{"compound": "silanol-terminated SiO₂ (α-cristobalite, (101) face) with 4.9 single ≡Si–OH sites per nm²", "system": "C atom (in C7H20HfN3; bonded to 3 H and C; one of 2 alike) of the adsorbed product of the step O-Hf(NEtMe)3* + MeNH2 → O-Hf(NHMe)(NEtMe)2* + HNEtMe (earlier: Hf(NEtMe)4 binds at O-H and loses NEtMe as HNEtMe), areal coverage of 0.61 per square nanometer", "method": "r2SCAN+rVV10", "remark": "the product may have lower forms", "carbon–hydrogen bond length [angstrom]": 1.09, "bonded C–C distance [angstrom]": 1.52, "Δz above the uppermost heavy atom of the adsorbate-free surface [angstrom]": 1.7}